First-principles data

When the aqueous oxidation of the Si-Si bond of SiH3-SiH3 (a cluster model of silicon) by H2O2 with NH3 (3 further explicit waters, etchant at 1 mol/L, its parts already together, an alternative to the lowest path found, multistep oxidation) is calculated with DLPNO-CCSD(T)/CBS//B3LYP-D4 plus ωB97M-V/SMD solvation (remark: this method missed its lab check), the largest free energy barrier at 25 °C measured from the reactants or any preceding minimum is 80.9 kJ/mol.
When interstitial F in amorphous In-Zn oxide (In:Zn = 1:1) (at a site where it rests at charge -1 as a fluoride ion, with F bonded to In at 2.15 Å, Zn at 2.22 Å, Fermi level at the conduction band minimum, against ½F2) is calculated with HSE06 (remark: a learned potential made the glass; not checked against measurements; one site in one model), the formation energy in charge state -1 is -2.82 eV.
We ran optB88-vdW//rev-vdW-DF2 on SiHCl3(ads) → SiHCl2(ads) + Cl(ads) on the Mo(111) surface (remark: not checked against measurements) and found that its ΔrE for separately adsorbed species is -2.82 eV.
We ran HSE06 at r2SCAN's lattice on C on Si's site next to interstitial H in 4H-SiC [P63mc] (4H polytype, charge -1, Cs symmetry, local vibrational mode: the 3rd highest of 3, a bend or wag of H across its bond to C) and found that its ν_harm is 1358 1/cm.
We ran r2SCAN ΔSCF on HSE06 geometries on the mean line of the regular Si atoms inside the amorphous SiO2 in a stack of SiO2 (nitrided) on SiC (4H polytype, polar planes) (remark: one small model of the interface; includes this model's interface dipole) and found that its Si 2p BE (vs. 4H-SiC VBM, calibrated to one measured line) is 102.29 eV.
When F interstitial in amorphous In-Ga-O (In:Ga = 1:1) (at a site where it rests at charge -1 as a fluoride ion, with F bonded to In at 2.14 Å, Fermi level at the conduction band minimum, against ½F2) is calculated with HSE06 (remark: a learned potential made the glass; not checked against measurements; one site in one model), the formation energy in charge state -1 is -3.04 eV.
We ran r²SCAN on an O atom (bonded to 3 In and 1 Zn at 1.95 to 2.47 Å) in amorphous ternary oxide containing indium and zinc in a mole ratio of 5 to 1 (quenched sample no. 1, free of defects) (remark: such values missed their lab check; a learned potential made the glass) and found that its ¹⁷O quadrupolar coupling constant C_Q is -3.14 MHz and its quadrupolar asymmetry is 0.68.
When the reaction Hf* + 4 F* + NH3(g) → Hf vacancy + HfF3(NH2)(g) + HF(g) at a top Hf atom (originally bonded to already come out onto the surface, 6.3 Å from its site, and has 6 F) on fluorinated (-111) facet of m-HfO2 carrying 18.3 F per square nanometre (1.31 nm² supercell with the surface rebuilt) is calculated with rev-vdW-DF2//r2SCAN+rVV10 (remark: r2SCAN+rVV10 missed its lab check on which materials etch; the surface has many rebuilt forms, and lower ones may exist; the surface is metastable, as it has a lower form), the overall reaction energy, normalised to the number of atoms removed is 3.39 eV.
We ran HSE06 on r2SCAN geometries on an In atom (bonded to 6 O; 2.65 Å from the defect) at interstitial H (charge -1; as a hydroxyl; nearest metals In at 2.6 Å, Ga at 2.8 Å, Ga at 2.8 Å, In at 2.9 Å and Ga at 3.0 Å) in amorphous ternary oxide containing indium and gallium in a mole ratio of 3 to 1 (remark: such values missed their lab check, which had only other elements; a learned potential made the glass; it may ionize in a larger cell; metals trap two of the electrons, and in HSE06 such forms are almost never as stable as charge +1; the sign means little, as η is near 1) and found that its ¹¹⁵In NQCC (C_Q) is -108 MHz.
We ran ωB97M-V without VV10//ωB97X-D3(BJ) on gaseous GeF(OH)2 (name: fluorodihydroxogermanium) and found that its total dipole moment is 1.93 D.
When the scission of the Si-N bond of Si(NH2)(OH)2-NH2 (a Si3N4 model cluster) by HF2⁻ in aqueous solution (1 M etchant, 3 more waters treated explicitly, associative channel) is calculated with r2SCAN-D4/SMD//B3LYP-D4 (remark: this method missed its lab check; the change with temperature is unreliable; ωB97M-V's Si-N barriers are far below those from measured etch rates), the decadic logarithm of the Eyring–Polanyi rate per bond in s⁻¹ at 80 °C with etchant at 1 mol dm⁻³ is 6.9.
We ran r2SCAN+rVV10 on the reaction Te (adatom) + Ge (top layer) → Te (top layer) + Ge (adatom) (incorporation of an adatom) on clean Si(001)-2×1, with its top layer of Ge (2.36 nm² cell) and found that its mean length of the Te atom's bonds to the host (as an adatom) is 2.60 Å.
When an O atom (neighbours Ga at 1.85 Å (which has 4 O), Zn at 1.99 Å (4 O), Zn at 2.06 Å (4 O), Zn at 2.40 Å (4 O); 2.82 Å from the defect) at an O vacancy (charge 0; the missing O was bonded to 2 Ga and 1 Zn; nearest metals Ga at 1.4 Å, Ga at 1.6 Å, Zn at 1.7 Å, Ga at 3.1 Å and Ga at 3.5 Å) in amorphous In-Ga-Zn-O (In:Ga:Zn = 1:1:4) is calculated with LAK with a full core hole on r2SCAN geometries (remark: such values missed their lab check; a learned potential made the glass), the shift in the O K-edge absorption threshold with respect to the same atom without the defect is -0.20 eV and the O K-edge XAS centroid shift vs. the same atom in the defect-free structure is -0.12 eV.
When an O atom (bonded to 2 In and 1 Zn; 3.63 Å from the defect) at an O vacancy (charge +2; the missing O was bonded to 2 Ga and 3 Zn; nearest metals Zn at 2.1 Å, Ga at 2.2 Å, Zn at 2.4 Å, Zn at 2.4 Å and Ga at 2.8 Å) in low-density amorphous structure of InGaZnO4 at 5.53 grams per cubic centimetre is calculated with LAK on r2SCAN geometries (remark: such values missed their lab check; a learned potential made the glass; includes a lasting rearrangement of the glass), the ¹⁷O quadrupolar coupling constant C_Q is 4.55 MHz.
When Ga-doped 4H-SiC (P6₃mc, 1.3×10²¹ cm⁻³, 2.78% of Si sites substituted) (ordered neutral h-site dopants, 4 C neighbors, undoped-host lattice (r2SCAN), site sym. 3m, w/o SOC) is calculated with LAK on r2SCAN geometries (remark: the same calculation in HSE06 missed its lab check; another form is close in energy, and other methods may prefer it), the calculated bandgap shift of the undoped host with the same number of holes and a uniform compensating background is 0.035 eV, the optical effective mass m*_opt of the dopant-free host with as many holes and a uniform neutralizing background is 1.06 mₑ and the unscreened plasma energy of the undoped host at the same hole concentration with a jellium background is 1.32 eV.
When perovskite SrTiO3 with 1 Bi for Sr and 1 Li for Sr in 4 formula units (lowest arrangement found, stress-free, space group Pm, pseudocubic axes a ≤ b ≤ c, single domain at 0 K and fixed strain) is calculated with r2SCAN+rVV10 with PBEsol's Born charges and ε∞ (remark: this method missed its lab check; the cell is polar, so this may be a frozen ferroelectric's response; omits the quantum motion that keeps real SrTiO3 non-polar), the smallest principal static dielectric constant εs,min is 25.5, the median eigenvalue of the static permittivity tensor εs is 72.3 and the largest principal component of the total (electronic + ionic) static dielectric tensor is 79.2.
When AlMe3 adsorbed on bare Pt(111) (not dissociated, surface concentration 0.94E14 cm-2) is calculated with rev-vdW-DF2 (remark: at best metastable, as a reacted form is lower in r2SCAN+rVV10), the shortest C_ads–Pt_surf bond distance is 2.10 Å.
When the reaction Co(PF3)* → Co* + PF3* on Co(0001) is calculated with harmonic transition-state theory on r2SCAN+rVV10//rev-vdW-DF2 (remark: the same calculation in rev-vdW-DF2 missed its lab check on barriers; a bond is so stretched that an adsorbate may be little more than its pieces; a ligand is bound by another atom than usual; no saddle, as the path falls straight to the products), the log10(k1/s⁻¹), forward step, T = 200 °C is 12.4, the log10(k1/s⁻¹), forward step, T = 300 °C is 12.4 and the log10(k1/s⁻¹), forward step, T = 400 °C is 12.4.
We ran CCSD(T)//ωB97X-D3(BJ) on the splitting of a free MoH2F4 molecule into neutral MoH2F3 and F fragments (remark: not checked against measurements) and found that its BDE at 0 K is 3.66 eV.
When the reaction SiH2Cl2(g) → SiH2Cl* + Cl* (dissociative adsorption) at two neighbouring top atoms (bare Si and bare Si) on H-terminated Si(111) except at the reaction site (A = 1.15 nm² per surface cell) is calculated with HSE06-D3(BJ)//r2SCAN+rVV10 (remark: r2SCAN+rVV10 missed its lab check on barriers), the forward reaction barrier from the adsorbed state is 0.07 eV, the relative energy of the transition state (zero = separated reactants) is -0.41 eV, the reverse barrier height Eb,rev is 2.33 eV and the overall energy barrier (largest rise from any state to a later one) is 0.07 eV.
When a missing O atom at the (100) 180° domain wall of ferroelectric orthorhombic Hf0.5Zr0.5O2 (space group Pca2₁) (polar layers in register with no change of tetragonal pattern, alternating cation planes normal to c, defect with q = 0 at (0.25, 0.75, 0.25) referred to the non-polar parent cell, O site in 3-fold coordination, domain boundary area of 51 Å² per defect) is calculated with LDA on r2SCAN+rVV10 geometries (remark: not checked against measurements), the absolute difference in defect energy between the two domains is 0.008 eV.
When wurtzite AlN with Mg on 8.33% of the cation sites and Ti on 8.33% of the cation sites ((0001) film at +1% biaxial strain, one quasi-random Al40Mg4Ti4N48 cell) is calculated with r2SCAN+rVV10 (remark: not checked against measurements), the stiffened longitudinal acoustic velocity along c is 9.99 km/s.
We ran RPBE on rescaled rev-vdW-DF2 geometries on atomic N on the W(110) surface (1.8 N atoms/nm², most stable site) (remark: the same calculation in rev-vdW-DF2 missed its lab check on pure metals) and found that its N adsorbate formation energy relative to NH3(g) less 3/2 H2(g) (negative means exothermic) is -0.75 eV.
We ran B2GP-PLYP-D3(BJ)//ωB97X-D3(BJ) on the gas-phase dissociative ionization e⁻ + HfBr(NMe2)3 → HfBr(NMe2)2⁺ + NMe2 + 2 e⁻ (remark: not checked against measurements) and found that its 0 K thermochemical limit for the reaction is 10.22 eV.
We ran ωB97M-V//ωB97X-D3(BJ) on the gas-phase reaction Si2Br6⁻ → SiBr3SiBr2⁻ + Br (parent molecule: hexabromodisilane) (remark: not checked against measurements) and found that its dissociation energy D_0 is 1.85 eV.
We ran ωB97X-D3(BJ) on gaseous InMe(OiPr) (name: isopropoxo(methyl)indium) and found that its distance between the central In atom and a coordinating C atom is 2.185 Å, its indium–oxygen distance is 2.012 Å and its θ_C-In-O is 109 deg.
When dissociative electron capture by gaseous CF3I to give CF3⁻ and atomic iodine is calculated with PBE0-D3(BJ)//ωB97X-D3(BJ) (remark: not checked against measurements), the 0 K thermochemical limit for the reaction is 0.72 eV.
When the electron-induced dipolar dissociation of gaseous MoO2(OH)2 into O⁻ and MoO(OH)2⁺ is calculated with CCSD(T)//ωB97X-D3(BJ) (remark: not checked against measurements; some of this molecule's thresholds have a large triples correction), the 0 K thermochemical limit for the reaction is 13.14 eV.
We ran PBE0-D3(BJ) on r2SCAN+rVV10 geometries on the reaction Si-OH + H2O → Si-OH + H2O of one molecule with one Si-OH bond in amorphous SiO2 network averaging 1/6 OH group per Si atom (model stoichiometry Si36O75H6) (single typical site, bond length 1.61 Å, target Si coordination: 4 O, leaving O coordination: 1 H and 1 Si, angle to the bond at O: 127°) (remark: the same calculation in r2SCAN+rVV10 missed its lab check on reaction energies; the glass is a bond-switching model; an exchange, so it measures only a rearrangement of the glass) and found that its overall reaction energy from the separated molecule and glass to the reacted glass and gaseous by-product (negative if exothermic) is -0.01 eV.
When surface decomposition of SiH2F* to SiH2* + F* on the Si termination of Mo5Si3(110) is calculated with rev-vdW-DF2 (remark: not checked against measurements), the ΔrE for separately adsorbed species is 0.58 eV.
We ran r2SCAN-D4//ωB97X-D3(BJ) on gaseous TaCl5(PH3) (name: pentachloro(phosphine)tantalum) (remark: not checked against measurements) and found that its first vertical ionization energy is 9.89 eV, its electron affinity (vertical) is 1.89 eV, its adiabatic electron affinity is 2.23 eV and its vertical detachment energy (VDE) of the anion is 2.52 eV.
When gaseous SnClI2 (name: chlorodiiodotin) is calculated with CCSD(T)//ωB97X-D3(BJ) (remark: not checked against measurements; probably a little low, as the bonds to iodine come out too short), the electron affinity (vertical) is 3.21 eV and the vertical detachment energy (VDE) of the anion is 4.18 eV.